Calculated properties

r2SCAN molecular dynamics predicts that the recoil ejection of SiF from the surface of H-terminated Si(100)-(2×1) (initially one H per dimer atom) with 3.4 H atoms per nm² replaced by F (SiF with 3 Si-Si bonds to the surface given 8.689 eV of translational energy straight out along the normal, its Si starting 1.51 Å under the highest atom, single run in a 1.18 nm² cell at 0 K) has a peak restoring force on the SiF group of 4.66 eV/Å, an increase in SiF height at maximum force F_max of 1.20 Å, a polar emission angle of SiF on clearing the surface of 45 degrees, a lateral kinetic energy of SiF as it clears the surface of 0.54 eV, a kinetic energy of the SiF group about its centre of mass as it comes free of 0.07 eV and a lattice kinetic energy as the departing SiF clears the slab of 0.78 eV. r2SCAN molecular dynamics predicts that the recoil ejection of SiF from the surface of restructured variant of non-crystalline Si3N4 carrying both NH and F (single trajectory, recoil energy 16.52 eV, whole SiF group kicked along the outward surface normal, 3 Si–N bonds to the surface, group's Si atom 1.49 Å below the topmost atom, 1.16 nm² cell, 0 K) (remark: a learned potential made the glass) has a peak restoring force on the SiF group of 9.27 eV/Å, an increase in SiF height at maximum force F_max of 1.02 Å, a polar emission angle of SiF on clearing the surface of 47 degrees, a lateral kinetic energy of SiF as it clears the surface of 1.11 eV, a kinetic energy of the SiF group about its centre of mass as it comes free of 0.13 eV and a lattice kinetic energy as the departing SiF clears the slab of 1.46 eV.